Computed values

compound & space group & method & reflectivity (450 nm) [%] & reflectivity (550 nm) [%] & reflectivity (633 nm) [%] & reflectivity (650 nm) [%] \\
\hline
Heusler Ru$_2$NbGa & - & r²SCAN & 60 & 55 & 54 & 54 \\
Ta2AuAl3 & P63/mmc & r²SCAN & 51 & 54 & 51 & 50 \\
Ni$_5$Pd$_4$ & I4/mmm, no. 139 & r²SCAN & 61 & 71 & 73 & 74 \\
ZrPdAuGa & F-43m & r²SCAN & 40 & 47 & 56 & 57 \\
BaRu$_2$Ge$_2$ & Fddd, no. 70 & r²SCAN & 43 & 50 & 44 & 43 \\
Ba2SrIn2 & C2/m & r²SCAN & 43 & 47 & 50 & 50 \\
Y2Ni4GeP3 & P-4m2 & r²SCAN & 45 & 48 & 45 & 44 \\
La$_3$PS$_2$ & Immm, no. 71 & r²SCAN+rVV10 & 23 & 13 & 6 & 6 \\